DFT results

formula, symmetry, method, strong-absorption edge at α = 10 × 10⁴ cm⁻¹ [eV], reflectivity at 589 nm [%], refractive index n (λ = 589 nm), extinction coefficient at 589 nm, refractive index n (λ = 193 nm), extinction coefficient at 193 nm
ZrS, I41md, DFT-r2SCAN, 0.818, 46.64, 3.298, 2.500, 2.337, 1.620